When WO2I adsorbed on the Si-terminated (112) surface of tetragonal WSi2 is calculated with rev-vdW-DF2, the adsorption zero-point energy difference, adsorbed minus free state is 0.04 eV, the Bader net charge Q_ads is -1.67 e, the ΔΦ (after minus before adsorption) at one adsorbate per 1.24 nm² is 0.42 eV and the maximum harmonic vibrational wavenumber of the adsorbate is 580 cm⁻¹.

When adsorbed cyclo[CH(CH2CH3)CH2CH2CH2CH2] on the Al-terminated RuAl(100) surface is calculated with rev-vdW-DF2, the adsorption zero-point energy difference, adsorbed minus free state is -0.03 eV, the Bader net charge Q_ads is -0.14 e, the ΔΦ (after minus before adsorption) at one adsorbate per 1.07 nm² is -0.29 eV and the maximum harmonic vibrational wavenumber of the adsorbate is 3005 cm⁻¹.

When H2O on the Al/Ir-terminated (110) surface of IrAl is calculated with rev-vdW-DF2, the adsorption zero-point energy difference, adsorbed minus free state is 0.08 eV, the Bader net charge Q_ads is -0.08 e, the ΔΦ (after minus before adsorption) at one adsorbate per 1.02 nm² is -0.63 eV and the maximum harmonic vibrational wavenumber of the adsorbate is 3593 cm⁻¹.

We ran rev-vdW-DF2 on [AlI(CH3CH(CH2)CH3)2] adsorbed on Al3Ti(110) terminated by a layer of Al atoms (remark: some starts fell apart, so it may be short-lived) and found that its adsorption zero-point energy difference, adsorbed minus free state is 0 eV, its Bader net charge Q_ads is -0.95 e, its ΔΦ (after minus before adsorption) at one adsorbate per 1.87 nm² is -0.08 eV and its maximum harmonic vibrational wavenumber of the adsorbate is 3003 cm⁻¹.

We ran rev-vdW-DF2 on CpH adsorbed on Si-terminated PtSi(011) (axes b < a < c) and found that its adsorption zero-point energy difference, adsorbed minus free state is 0.07 eV, its Bader net charge Q_ads is -1.06 e, its ΔΦ (after minus before adsorption) at one adsorbate per 1.58 nm² is -0.46 eV and its maximum harmonic vibrational wavenumber of the adsorbate is 3110 cm⁻¹.

We ran rev-vdW-DF2 on Co(acac)2 adsorbed on Co/Si-terminated CoSi2(110) (acac: acetylacetonate) and found that its adsorption zero-point energy difference, adsorbed minus free state is -0.01 eV, its Bader net charge Q_ads is -1.95 e, its ΔΦ (after minus before adsorption) at one adsorbate per 1.62 nm² is -1.07 eV and its maximum harmonic vibrational wavenumber of the adsorbate is 3110 cm⁻¹.

We ran rev-vdW-DF2 on SiH2F2 adsorbed on Si-terminated Mo3Si(110) and found that its adsorption zero-point energy difference, adsorbed minus free state is 0 eV, its Bader net charge Q_ads is -0.49 e, its ΔΦ (after minus before adsorption) at one adsorbate per 1.35 nm² is 0.42 eV and its maximum harmonic vibrational wavenumber of the adsorbate is 1574 cm⁻¹.

When SiH2I2/NbSi2(10-12) (Si-terminated) is calculated with rev-vdW-DF2 (remark: an adsorbate has partly split; some starts fell apart, so it may be short-lived), the adsorption zero-point energy difference, adsorbed minus free state is -0.01 eV, the Bader net charge Q_ads is -0.54 e, the ΔΦ (after minus before adsorption) at one adsorbate per 1.53 nm² is -0.35 eV and the maximum harmonic vibrational wavenumber of the adsorbate is 2155 cm⁻¹.

We ran rev-vdW-DF2 on SiHCl3 adsorbed on Ru/Si-terminated CsCl-type RuSi(110) (remark: some starts fell apart, so it may be short-lived) and found that its adsorption zero-point energy difference, adsorbed minus free state is 0.01 eV, its Bader net charge Q_ads is 0.00 e, its ΔΦ (after minus before adsorption) at one adsorbate per 0.97 nm² is -0.66 eV and its maximum harmonic vibrational wavenumber of the adsorbate is 2225 cm⁻¹.

When BH2OC(CF3)(CHC(CF3)(O)) adsorbed on Ir(211) is calculated with rev-vdW-DF2 (remark: a bond is so stretched that an adsorbate may be little more than its pieces; some starts fell apart, so it may be short-lived), the adsorption zero-point energy difference, adsorbed minus free state is -0.12 eV, the Bader net charge Q_ads is -0.29 e, the ΔΦ (after minus before adsorption) at one adsorbate per 1.82 nm² is 0.14 eV and the maximum harmonic vibrational wavenumber of the adsorbate is 3035 cm⁻¹.

When adsorbed AlF3 on the Al-terminated γ-TiAl(110) surface is calculated with rev-vdW-DF2, the adsorption zero-point energy difference, adsorbed minus free state is 0.01 eV, the Bader net charge Q_ads is -1.16 e, the ΔΦ (after minus before adsorption) at one adsorbate per 1.37 nm² is 0.57 eV and the maximum harmonic vibrational wavenumber of the adsorbate is 770 cm⁻¹.

We ran rev-vdW-DF2 on HCHO adsorbed on the Ni(111) surface and found that its adsorption zero-point energy difference, adsorbed minus free state is 0.07 eV, its Bader net charge Q_ads is -0.49 e, its ΔΦ (after minus before adsorption) at one adsorbate per 0.85 nm² is -0.29 eV and its maximum harmonic vibrational wavenumber of the adsorbate is 2996 cm⁻¹.